CaH2 [Fm-3m], started as Pbcn by DFT (r2SCAN) → energy relative to the rutile phase -97.48 meV per atom
WO2 (tungsten(IV) oxide) [No. 141] by HSE12s (remark: doubtful: it includes the strain energy of another functional's geometry) → energy relative to the rutile phase 152.5 meV per atom
PbO2 [I41/amd] by DFT (LDA) (remark: doubtful: it includes the strain energy of another functional's geometry) → energy relative to the rutile phase 80.15 meV per atom
PdF2 [Fm-3m] by LDA (VWN) (remark: doubtful: it includes the strain energy of another functional's geometry) → energy relative to the rutile phase 202.3 meV per atom
BiO2 [P42/mnm], started as Imma by hybrid DFT (HSE06) (remark: doubtful: it includes the strain energy of another functional's geometry) → energy relative to the rutile phase -0.64 meV per atom